formula & space group & system & method & mean atomic volume [Å³ per atom] \\
\hline
trigonal Sn$_5$SSe$_5$Te$_4$ & P3m1, #156 & ε$_{biax}$ = +1% in the (0001) plane & r²SCAN+D3(BJ) & 28.6 \\
trigonal Ba$_3$Ta$_2$CrO$_9$ & P$\bar{3}$m1, #164 & -1% axial strain in the [0001] direction & r²SCAN+rVV10 & 13.1 \\
Cs2KAsF6 & Fm-3m & - & PBEsol+D3(BJ) & 18.8 \\
monoclinic KLiZnO$_2$ & C2/m, #12 & +3.6% axial strain in the [001] direction & r2SCAN & 13.0 \\
ZrGe & Pnma & at 2 GPa & OFR2 & 18.2 \\
orthorhombic MoW$_2$Al$_6$ & C222, #21 & - & LDA & 14.8 \\
rhombohedral Sr$_3$Sb$_2$O$_8$ & R$\bar{3}$m, #166 & - & HSE06 & 16.0 \\
trigonal Sb$_3$Ga$_3$N$_5$As & P3m1, #156 & - & r2SCAN & 18.1 \\
MoTi4N5 & I4/mmm & - & PBEsol & 9.4 \\
LaCo & P63/mmc & - & MACE-MPA-0 (machine-learned potential) & 22.4 \\
cubic CrRh & Pm$\bar{3}$m, #221 & - & r2SCAN & 13.8 \\
monoclinic C$_2$ZnN$_2$Se$_2$ & P2$_1$/c, #14 & - & HSE06+D3(BJ) & 18.8 \\
tetragonal ScPTe & P4/nmm, #129 & - & r2SCAN & 23.1 \\
orthorhombic Pb$_3$SnSe$_3$Te & Amm2, #38 & - & r2SCAN & 30.3 \\
hexagonal Hf$_2$V$_3$N$_5$ & P$\bar{6}$m2, #187 & - & SevenNet-l3i5 (machine-learned potential) & 10.1 \\
orthorhombic TaNb$_{11}$ & Immm, #71 & ε$_{biax}$ = +1% in the (010) plane & PBEsol & 17.6 \\